According to r2SCAN+rVV10, the reaction [C6H17N2Si]* + HfCp2Me2 → Me* + [C6H17N2Si]Hf(C5H5)2Me* (HfCp2Me2 = bis(cyclopentadienyl)dimethylhafnium) at a full inhibitor layer of bis(dimethylamino)dimethylsilane (bound by SiMe2(NMe2)2 → SiC6H17N2* + ½ H2; 1.9 per nm²), less one molecule per cell, on clean (0001) facet of Ru (1.57 nm² cell) (remark: not checked against measurements; from a constrained structure, not a true saddle) has a transition-state energy referenced to the reactants at infinite separation of 0.51 eV and an activation energy from the adsorbed state of 2.03 eV.
At the r2SCAN+rVV10 level, the reaction [C4H9S]* + GaCl3 → Cl* + [C4H9S]GaCl2 at a full inhibitor layer of butanethiol (bound by BuSH → C4H9S* + ½ H2; 5.6 per nm²) on clean (100) surface of TiN (1.78 nm² cell) (remark: not checked against measurements; from a constrained structure, not a true saddle; the reference layer relaxed to a lower form; the top may be a constrained point on the way into the layer) shows a transition-state energy referenced to the reactants at infinite separation of 1.01 eV.
At the r2SCAN+rVV10 level, the reaction [C4H9S]* + Ta(NtBu)(NMe2)3 → NMe2* + [C4H9S]Ta(NtBu)(NMe2)2 (Ta(NtBu)(NMe2)3 = (tert-butylimido)tris(dimethylamido)tantalum) at a full inhibitor layer of butanethiol (bound by BuSH → C4H9S* + ½ H2; 6.1 per nm²), less one molecule per cell, on clean (110) facet of W (1.48 nm² cell) (remark: not checked against measurements; from a constrained structure, not a true saddle; the reference layer relaxed to a lower form) shows a transition-state energy referenced to the reactants at infinite separation of 5.06 eV and an activation energy from the adsorbed state of 5.80 eV.
At the optB88-vdW//r2SCAN+rVV10 level, the reaction O-[C3H9Si]* + AlHMe2 → O-AlHMe* + [C3H9Si]Me (AlHMe2 = hydridodimethylaluminium) at a full inhibitor layer of (dimethylamino)trimethylsilane (bound by SiMe3(NMe2) + H* → SiC3H9* + C2H7N; 0.7 per nm²) on methylated amorphous SiO$_2$ as a model for SiOCH, with 2.8 Si–CH$_3$ nm⁻² and 1.4 OH nm⁻² (1.45 nm² cell) (remark: not checked against measurements; one patch of a glass that a learned potential made; the slab may have a lower form) shows a transition-state energy referenced to the reactants at infinite separation of 0.43 eV, an activation energy from the adsorbed state of 1.35 eV, a reaction energy from the separated reactants to the adsorbed products of -0.83 eV and an E(separated products) − E(separated reactants) of -0.35 eV.
According to r2SCAN+rVV10, the reaction O-[C5H10F3Si]* + Hf(NMe2)4 → O-Hf(NMe2)3* + [C5H10F3Si]NMe2 (Hf(NMe2)4 = tetrakis(dimethylamido)hafnium) at a full inhibitor layer of (dimethylamino)dimethyl(3,3,3-trifluoropropyl)silane (bound by SiMe2(C2H4CF3)(NMe2) + H* → SiC5H10F3* + C2H7N; 1.7 per nm²) on amorphous HfO$_2$ film surface with an areal OH density of 6.7/nm² (1.19 nm² cell) (remark: not checked against measurements; an unconfirmed saddle; one patch of a glass that a learned potential made; other bonds change too) has a transition-state energy referenced to the reactants at infinite separation of 0.50 eV and an activation energy from the adsorbed state of 1.30 eV.
According to optB88-vdW//r2SCAN+rVV10, the reaction O-H* + MoO2Cl2 → O-MoO2Cl* + HCl at a full inhibitor layer of butanethiol (bound by BuSH + OH* → C4H9S* + H2O; 5.7 per nm²), less one molecule per cell, on wurtzite CoO(0001) with 5.7 bridging OH per nm² (a model of native cobalt oxide) (1.40 nm² cell) (remark: not checked against measurements; from a constrained structure, not a true saddle; its electronic state is in doubt; the top may be a constrained point on the way into the layer; this method nearly closes the oxide's gap) has a transition-state energy referenced to the reactants at infinite separation of -0.52 eV and a shift of the transition-state energy by the inhibitor, inhibited less uninhibited surface, each at its best site of 0.91 eV.
At the optB88-vdW//r2SCAN+rVV10 level, the reaction C8H17S* + H2O → OctSH + OH* at a full inhibitor layer of 1-octanethiol (bound by OctSH → C8H17S* + ½ H2; 6.1 per nm²) on clean (111) facet of Cu (1.48 nm² cell) (remark: r2SCAN+rVV10 missed its lab check on layers' densities and losses; a higher saddle may lie on the way; a lower path may exist) shows a transition-state energy referenced to the reactants at infinite separation of 1.03 eV and a largest on-path barrier, referenced to a local minimum along the path of 0.65 eV.
At the r2SCAN+rVV10 level, the reaction [C6H5N]H* + Hf(NMe2)4 → [C6H5N]Hf(NMe2)3* + HNMe2 (Hf(NMe2)4 = tetrakis(dimethylamido)hafnium) at a full inhibitor layer of aniline (bound by aniline → C6H6N* + ½ H2; 3.9 per nm²), less one molecule per cell, on Mo(110) surface covered by half a monolayer of oxygen on triply coordinated sites in a (2×1) pattern (1.82 nm² cell) (remark: not checked against measurements; from a constrained structure, not a true saddle) shows a transition-state energy referenced to the reactants at infinite separation of 0.58 eV and an activation energy from the adsorbed state of 1.51 eV.
According to optB88-vdW//r2SCAN+rVV10, the reaction F* + HfCl4 → Cl* + HfFCl3 at a full inhibitor layer of (dimethylamino)trimethylsilane (bound by SiMe3(NMe2) → SiMe3(NMe2)*; 0.9 per nm²) on a-Al$_2$O$_3$ (F coverage: 7.2 nm⁻²) (1.11 nm² cell) (remark: not checked against measurements; from a constrained structure, not a true saddle; one patch of a glass that a learned potential made; the slab has a lower form) has a transition-state energy referenced to the reactants at infinite separation of -0.75 eV, an activation energy from the adsorbed state of 0.66 eV and a shift of the transition-state energy by the inhibitor, inhibited less uninhibited surface, each at its best site of -0.05 eV.
According to optB88-vdW//r2SCAN+rVV10, the reaction O-[C4H12NSi]* + MoCl5 → O-MoCl4* + [C4H12NSi]Cl at a full inhibitor layer of bis(dimethylamino)dimethylsilane (bound by SiMe2(NMe2)2 + H* → SiC4H12N* + C2H7N; 2.0 per nm²) on β-Si3N4(0001) with 6.0 OH and 6.0 NH per nm² (1.50 nm² cell) (remark: not checked against measurements; an unconfirmed saddle; the slab has a lower form) has a transition-state energy referenced to the reactants at infinite separation of 2.91 eV and an activation energy from the adsorbed state of 3.69 eV.
At the rev-vdW-DF2//r2SCAN+rVV10 level, the reaction Hf(NMe2)4 → C8H23HfN4* + H* (by C-H scission; Hf(NMe2)4 = tetrakis(dimethylamido)hafnium) at a full inhibitor layer of (dimethylamino)trimethylsilane (bound by SiMe3(NMe2) → SiC5H14N* + H*; 2.7 per nm²), less one molecule per cell, on clean CoSi$_2$(111) terminated by a Si-Co-Si trilayer (1.10 nm² cell) (remark: not checked against measurements) shows a transition-state energy referenced to the reactants at infinite separation of 0.60 eV, an activation energy from the adsorbed state of 1.69 eV, a shift of the transition-state energy by the inhibitor, inhibited less uninhibited surface, each at its best site of 2.52 eV and a reaction energy from the separated reactants to the adsorbed products of -0.16 eV.
At the optB88-vdW//r2SCAN+rVV10 level, the reaction Mo(PhEt)(PhEt·H)* + H2 → MoH(PhEt)* + PhEt·H2 on amorphous Ta2O5 with 4.7 OH per nm², carrying the product of O-H* + Mo(PhEt)2 → O-Mo(PhEt)(PhEt·H)* (1.27 nm² cell) (remark: not checked against measurements; a lower path may exist; a structure isn't fully relaxed; one patch of a glass that a learned potential made; the precursor's own reaction is doubtful; the reference surface isn't in its lowest form; the saddle may be that of another motion; the slab has a lower form; the surface rearranged as it relaxed) shows a transition-state energy referenced to the reactants at infinite separation of 0.76 eV.